Task: estimate the DFT-PBEsol result for HfZr2N (space group Cmc21).
Answer: volume 17.3 A^3/atom

Task: estimate the DFT (LDA) result for tetragonal Pt$_{5}$Ni (space group P4/mmm) (spins ferromagnetic) (remark: doubtful: it includes the strain energy of another functional's geometry).
Answer: E$_{f}$ -0.02 eV atom⁻¹

Task: estimate the DFT-HSE06 result for Mn3AlTe6 (space group Pm).
Answer: net magnetic moment μ 1.20 μB/atom

Task: estimate the DFT-PBEsol result for cubic LiTaRuSi (space group F-43m).
Answer: unit cell dimension a 5.987 angstrom, crystallographic density D$_{x}$ 9.812 g/cm3 and average nearest-neighbour interatomic distance 2.592 angstrom

Q: What does PBEsol+DMFT give for CaRhO (space group P42/mmc) (on the lattice of CaRhN)?
A: The largest paramagnetic-state d-shell local moment at long times is 0.282 μB, the maximum instantaneous local moment of a d shell is 1.199 μB and the QP mass enhancement is 1.356.

Q: What does PET-MAD-S 1.6 (machine-learned potential) give for SrAuAs (space group P-6m2)?
A: The volume is 24.8 A^3/atom.

Task: estimate the HISS result for orthorhombic Hf$_{4}$IrZn$_{3}$ (space group Pmmm).
Answer: incompressibility 143 GPa

Task: estimate the mTASK result for MgZrCoIn (space group F-43m) (on the lattice of MgZrIrIn) (remark: doubtful).
Answer: net magnetic moment μ 0.06 μB/atom